First-principles data

baddeleyite-type hafnium dioxide, Sr_Hf-Liᵢ, N↑ − N↓ equivalent to 0 μB at q = +1 and 1 μB at q = 0 / r2SCAN (remark: one charge is never the lowest (negative U); such energies were too low in their lab check) / vertical optical emission energy, conduction band to defect, charge +1 before capture 0.15 eV
m-zirconium oxide, point defect Nᵢ, N↑ − N↓ equivalent to 1 μB at q = -2 and 0 μB at q = -3 / r2SCAN (remark: one charge is never the lowest (negative U); such energies were too low in their lab check) / vertical optical emission energy, conduction band to defect, charge -2 before capture 0.36 eV / vertical electron photoionization energy of the defect in charge state -3 3.47 eV
4H-carborundum, point defect Y_Si, at the k site of Si, total magnetic moment 1 μ_B for q = 0 and 0 μ_B for q = -1 / r2SCAN (remark: such energies were too low in their lab check) / vertical optical emission energy, conduction band to defect, charge 0 before capture 1.70 eV / vertical electron photoionization energy of the defect in charge state -1 2.35 eV / vertical transition energy for radiative hole capture, initial charge state -1 0.25 eV / vertical valence-band-to-defect transition energy, initial charge 0 0.91 eV
wurtzite AlN in P63mc, S on N's site next to a vacancy of Al, net spin 1 μB at charge -1 and 0 μB at charge -2 / HISS (remark: such values missed their lab check) / vertical optical emission energy, conduction band to defect, charge -1 before capture 2.72 eV / vertical electron photoionization energy of the defect in charge state -2 4.49 eV / vertical transition energy for radiative hole capture, initial charge state -2 2.12 eV / vertical valence-band-to-defect transition energy, initial charge -1 3.90 eV
bixbyite In2O3 in Ia-3, interstitial F next to interstitial H, net spin 1 μB at charge +1 and 0 μB at charge 0 / DD-r²SCAN (remark: such values missed their lab check) / vertical optical emission energy, conduction band to defect, charge +1 before capture 1.61 eV